Simulation summary

* amorphous In-Zn oxide (In:Zn = 1:3), O atom (of a hydroxyl; neighbours Zn at 2.04 Å (which has 5 O), Zn at 2.10 Å (4 O), In at 2.32 Å (6 O); H at 0.970 Å; 0.97 Å from the defect) at interstitial H (charge +1; as a hydroxyl; nearest metals Zn at 2.4 Å, Zn at 2.4 Å, Zn at 2.4 Å, In at 2.5 Å and In at 2.7 Å), 1 eV broadening, energy scale calibrated to ZnO's measured peak: r2SCAN with half a core hole (remark: such values missed their lab check; a learned potential made the glass) O K-edge onset energy (σ = 0.25 Mb) 533.61 eV, intensity-weighted mean energy of the O K-edge absorption (528–548 eV) 539.83 eV, E_peak (O K-edge XAS, peak 1 of 2) 538.1 eV, O K-edge NEXAFS peak energy (2nd peak out of 2) 540.1 eV
* a 5-layer stack of MoSe2 in AbA CaC AbA CaC AbA stacking, sites lettered from the bottom, anions in capitals: r2SCAN+rVV10 (remark: not checked against measurements) change in average atomic-site electrostatic potential from layer 4 to layer 5 (numbered from the bottom up) -53.9 mV, areal density of electrons transferred upward from layer 4 to layer 5 1.58 ×10¹² cm⁻²
* InGaZnO4 in P2/m, No. 10, vacancy-vacancy pair (V_O–V_In), cation-ordered, In site with 6 O neighbours (mean 2.19 Å) and O site with 3 In + 1 Zn neighbours (mean 2.12 Å), moment 2 μB in charge state +1 and 1 μB in charge state 0: HISS (remark: one charge is never the lowest (negative U); from an extrapolated curve; such barriers missed their lab check, and real ones can be far lower) classical barrier for electron capture at charge state +1 (configuration-coordinate diagram) 0.38 eV
* HfZrO4 in Pc, No. 7, substitutional Ge on the Hf site, polar orthorhombic phase, Hf and Zr in alternate (001) planes, charge -1, spin 1/2, about C1 symmetry, nucleus: O with 1 Ge at 1.85 Å and 2 Zr at 2.06 to 2.21 Å, 1.85 Å from the atom with the most spin: HSE06 (remark: this charge is never the stable one) oxygen-17 hyperfine interaction tensor eigenvalue closest to zero -17.8 MHz, principal component of A(¹⁷O) with the second-largest magnitude -18.0 MHz, ¹⁷O HFC principal value A_ii (greatest in magnitude) -40.4 MHz, core contribution to the ¹⁷O Fermi contact term 5.60 MHz
* amorphous gallium-zinc oxide (5:1 Ga:Zn), Ga atom (neighbours O at 1.82, 1.87, 1.94 and 1.97 Å; nearest metal Ga at 2.84 Å; 1.64 Å from the defect) at an O vacancy holding one H (charge 0; as H on metal; the missing O was bonded to 3 Ga; nearest metals Ga at 1.6 Å, Ga at 1.7 Å, Ga at 1.9 Å, Zn at 3.2 Å and Ga at 3.3 Å): r2SCAN (remark: not checked against measurements; a learned potential made the glass; this method's Ga and In couplings were 30 to 70% too small in two measured radicals; the isotropic part lacks core polarization; this form is never the stable one in HSE06) Fermi contact term of the ⁶⁹Ga nucleus 684 MHz, principal ⁶⁹Ga hyperfine coupling constant of smallest magnitude 654 MHz, ⁶⁹Ga HFC tensor principal value of intermediate magnitude 657 MHz, largest-magnitude principal value of the ⁶⁹Ga hyperfine tensor 742 MHz
* aqueous-phase [In(C3H2O4)(H2O)4]+, octahedral, singlet, ligand bound by 2 carboxyl O; ligand, in any protonation state: malonate: ωB97M-V/SMD//B3LYP-D4 with 12 explicit outer waters net intrinsic atomic orbital charge of the outer-sphere water molecules 0.45 e
* Ru(0001)-(2×2) with 0.25 ML of O in hcp sites, C atom (in CH3; bonded to 3 H, and to Ru of the surface; one of 2 alike) of reacted InMe3 (split into CH3In (on Ru) and 2 × CH3 (on Ru)), coverage 0.99 × 10¹⁴ cm⁻²: PBEsol ΔSCF on r2SCAN+rVV10 geometries (remark: not checked against measurements; other products may be lower) E_B(C 1s) + Φ(adsorbate-free surface) − E_B(C 1s, C bonded to 3 H and In in gas-phase InMe3) -1.47 eV
* amorphous HfO2 with 6.7 OH per nm², ethanethiol adsorbed, 1.19 nm² cell: r2SCAN+rVV10 (remark: one patch of a glass that a learned potential made) adsorption-induced dipole moment per cell, positive if its positive end points away from the surface 0.06 e Å, ΔE_ZPE of adsorption 0.05 eV, adsorption entropy from harmonic vibrational frequencies at 250 °C and 1 bar -165 J/(mol K)